First-principles data

At the phonons at Γ and the response to a field (r2SCAN) level, Ag2GaBS4 (I-4) (temperature: 600, bands: hse06, carriers: electrons, doping: 19) shows a static permittivity, as AMSET was given it of 9.4 and a polar phonon's effective energy of 35 meV.
According to r2SCAN+rVV10, the (100) Ir1 Sn1 Te1 surface (P2_1/c, #14) has a surface energy of 1.01 J/m².
At the HSE06 hybrid DFT level, Nb2 O8 Zn1 Zr1 (P2, #3) shows a computed least direct gap of 4.92 eV and a computed band gap with spin-orbit coupling of 4.85 eV.
At the r2SCAN+DMFT at 600 K with no U on the anions, paramagnetic, from the conductivity under 0.5 eV level, N4 Sc1 Ti3 (Cmmm, #65) shows a plasma energy of the conductivity under 0.5 eV by DMFT of 6.33 eV.